Computed values

When SrCF (space group C2/m, no. 12) ((001) plane strained biaxially by -1.5%) is calculated with G0W0+BSE, the lowest direct exciton binding energy is 1.475 eV, the excitation energy of the lowest-lying bright excitonic state is 5.761 eV and the BSE refractive index at 589 nm is 1.683.

In the lab, unstrained Mg2SiO4 (forsterite) shows a refractive index of 1.67 (at 589 nm, single value for birefringent crystal). When Mg₂SiO₄ (space group P3̄m1, no. 164) (-2.25% [11̄00] uniaxial strain, lateral dimensions fixed) is calculated with HSE06+BSE, the lowest direct exciton binding energy is 0.774 eV, the power reflection coefficient at 589 nm is 7.143 % and the index of refraction at 589 nm is 1.730.

We ran HSE06+BSE on In2TiF6 (space group P-3m1) (+0.8% uniaxial strain along [1-100]) and found that its lowest direct exciton binding energy is 0.990 eV, its excitation energy of the lowest-lying bright excitonic state is 3.012 eV and its BSE refractive index at 589 nm is 2.174.

We ran HSE06+BSE on CS₂ (space group Cmce, no. 64) (pressure: 1.5 GPa) and found that its lowest direct exciton binding energy is 1.848 eV and its excitation energy of the lowest-lying bright excitonic state is 3.215 eV.

When Cs₂UO₄ (space group I4/mmm, no. 139) is calculated with HSE06+BSE (remark: doubtful), the lowest direct exciton binding energy is 1.427 eV and the excitation energy of the lowest-lying bright excitonic state is 3.192 eV.

When LiAgCrO₄ (space group I4̄, no. 82) (uniaxial [001] strain of +3.6%) is calculated with G0W0+BSE, the lowest direct exciton binding energy is 1.505 eV, the excitation energy of the lowest-lying bright excitonic state is 3.314 eV, the lowest photon energy hν with α ≥ 10 μm⁻¹ is 3.438 eV, the power reflection coefficient at 589 nm is 10.03 % and the index of refraction at 589 nm is 1.927.

We ran HSE06+BSE on C2Cl3N (space group P21/c) (at 1.5 GPa) and found that its lowest direct exciton binding energy is 1.829 eV and its BSE refractive index at 589 nm is 1.857.

When YAlTa₂O₈ (space group I4̄, no. 82) is calculated with HSE06+BSE, the lowest direct exciton binding energy is 0.694 eV, the excitation energy of the lowest-lying bright excitonic state is 4.309 eV and the BSE refractive index at 589 nm is 2.192.